Computed values

At the all-electron r2SCAN ΔSCF on r2SCAN+rVV10 geometries level, an O atom (bonded to 2 C) of gaseous tetrahydrofuran (THF) (isolated molecule) shows an O 1s core-level shift with respect to O bound to 2 H atoms in gaseous H$_{2}$O of -1.92 eV.